crystal & space group & system & method & result & experiment \\
\hline
BaSrZr2O6 & No. 38 & +1% (001) biaxial strain & GGA-PBEsol & maximum distance from Zr to its first-shell neighbors 2.128 Å; relative change in the (001) interplanar spacing -0.757 % & - \\
CdSnP2 & P3m1 & +1% uniaxial strain along [11-20] & GGA-PBE & electronic density of states near the Fermi level (within about 0.2 eV) 0.134 states/eV per atom; energy difference ΔE with respect to the unstrained lattice 0.506 meV per atom; uniaxial tensile stress (negative in compression) 0.565 GPa & - \\
ZrSnO4 & P-4m2 & - & MACE-MPA-0 (machine-learned potential) & atomic volume 11.8 Å³ per atom & - \\
MnO & No. 131 & constrained to the CuO lattice & GGA-PBE & electronic density of states near the Fermi level (within about 0.2 eV) 0.546 states/eV per atom; average band velocity magnitude at EF 2.841 10⁵ m/s; spin polarization P close to the Fermi level 2.92 %; maximum spin magnetic moment on a single atom 3.192 μ_B & unstrained MnO (rock-salt, Fm-3m): ordered moment 4.7 μB (for Mn) \\
AgInV2O6 & No. 123 & - & GGA-PBE & electronic density of states near the Fermi level (within about 0.2 eV) 0.384 states/eV per atom; spin polarization P close to the Fermi level -4.49 % & - \\
MgAl2SnO6 & No. 155 & at p = 12 GPa & HSE06@PBE & computed lowest direct bandgap 3.489 eV & - \\
GeBi3SbS7 & No. 156 & -3% (0001) biaxial strain & rev-vdW-DF2 & conduction-band effective mass 0.23 m0 & - \\
HgI2 & - & free-standing 2D crystal & GGA-PBEsol & computed bandgap 1.34 eV & - \\